Computed values

| formula | symmetry | system | method | remark | log10 of the equilibrium association constant K = [XY]/([X][Y]) in dilute solution at 100 °C (pair and free-solute concentrations per host atom) | log10 of the equilibrium association constant K = [XY]/([X][Y]) in dilute solution at 400 °C (pair and free-solute concentrations per host atom) |
|---|---|---|---|---|---|---|
| Al | Fm-3m | pair of substitutional copper (replacing aluminum) and interstitial nitrogen atoms, supercell, N_sites = 108 | RPBE on rescaled r²SCAN geometries | not checked against measurements; may not be converged with the k-mesh; only an order of magnitude, with no vibrational entropy | 1.2 | 1.1 |